First-principles data

With GAM, we obtain for O7 Pr2 Sc2 Sr1 (space group I4/mmm) a total magnetic moment per atom of 0.33 Bohr magnetons per atom.
Calculations on scandium trichloride (space group P63/m) with HSE06+BSE yield an EB of the lowest-lying direct exciton of 1.264 eV, an excitation energy of the lowest-lying bright excitonic state of 3.383 eV and a BSE refractive index at 589 nm of 2.022.
With revM06, we obtain for C5H8Se3 (space group C2/c) (lattice parameters set to C5H8Te3 values) a computed band gap Eg of 4.37 eV.
Calculations on NaSb (space group P21/c) with r2SCAN yield an effective mass of electrons of 0.30 m₀.
Calculations on Ga1 Ge1 Zn2 (space group Pmma) with r2SCAN (remark: doubtful: it relaxed to a cell whose proportions differ from the given one's by over 8%) yield a density of states N(E) averaged over approximately EF ± 0.2 eV of 0.347 states/eV per atom.
With SG4, we obtain for Al1 Ir3 (space group I4/mcm) (-1% isotropic strain within the (001) plane) a density of states N(E) averaged over approximately EF ± 0.2 eV of 0.736 states/eV per atom, an elastic strain energy of 4.154 meV atom⁻¹ and an average in-plane stress (σxx + σyy)/2 (tensile > 0) of -5.193 GPa.
With MN12-SX, we obtain for As1 Cl2 F1 O1 (space group P21/c) a computed band gap Eg of 5.12 eV.
Calculations on Ir1 Si1 U1 (space group Pnma) with r2SCAN yield a density of states N(E) averaged over approximately EF ± 0.4 eV of 0.994 states/eV per atom, a degree of spin polarisation around EF of 32.80 % and a highest spin moment of any atom of 1.826 μ_B.
With PBEsol, we obtain for Cd3 Ru2 Y1 (space group P6/mmm) a density of states N(E) averaged over approximately EF ± 0.2 eV of 1.024 states/eV per atom, a Hill shear modulus of 39.01 GPa, a Young's modulus (Voigt–Reuss–Hill average) of 105.6 GPa, a C11 of 153.8 GPa, a C12 of 106.4 GPa and a C13 of 84.44 GPa.
With SG4, we obtain for Cd7 Se1 Te7 Zn1 (space group R3m) (remark: doubtful: it includes the strain energy of another functional's geometry) an E_f of -0.35 eV atom⁻¹.
With EV93, we obtain for As3 Bi1 K6 Na6 (space group Cm) a computed minimum direct band gap of 0.323 eV.
With MACE-MPA-0 (machine-learned potential), we obtain for Al8 Ir1 Ni2 Pt1 Rh4 (space group Imm2) (-1.5% strain applied along the [001] axis) a mean atomic volume of 13.3 A^3/atom.
With HSE06, we obtain for Ba3 Sn1 Te4 (space group Pmm2) a computed band gap Eg of 1.48 eV.
With PBEsol, we obtain for Ba1 Co1 P2 V1 (space group I-4m2) (pressure: 6 GPa) a total magnetic moment per atom of 0.07 Bohr magnetons per atom.
With PBEsol, we obtain for Ba2Ag2HfS5 (space group C2/m) an E_f of -1.40 eV atom⁻¹.
With PBEsol, we obtain for Ba5Bi2OSe (space group P4/mmm) an E_f of -1.59 eV atom⁻¹.
With PBEsol, we obtain for K2ZnH4 (space group I4/mmm) a Hill shear modulus of 17.95 GPa, a Young's modulus (Voigt–Reuss–Hill average) of 43.29 GPa, a C11 of 51.73 GPa, a C12 of 19.99 GPa and a C13 of 11.91 GPa.
With HSE06, we obtain for Cl1 I5 Mn2 (space group Amm2) a highest spin moment of any atom of 4.259 μ_B.
Calculations on HfPtO4 (space group I41md) with TM yield a hole effective mass mh* harmonically averaged over directions of 1.596 m₀.
With PBEsol, we obtain for Fe7 Sn1 (space group I4/mmm) a mean atomic volume of 12.0 A^3/atom.
Calculations on K2MgPbI6 (space group Fm-3m) with HSE06 yield an effective mass of electrons of 0.26 m₀.
Calculations on xenon (space group P63/mmc) (pressure: 3 GPa) with LDA yield a mean atomic volume of 40.0 A^3/atom.
With PBEsol, we obtain for Ge1 La1 Ru1 Si1 (space group P21/m) a B0 of 122 GPa.
With r2SCAN0, we obtain for Br1 C2 Cs1 N2 Pd1 (space group I4/mmm) (pressure: 2 GPa) a computed band gap Eg of 3.49 eV.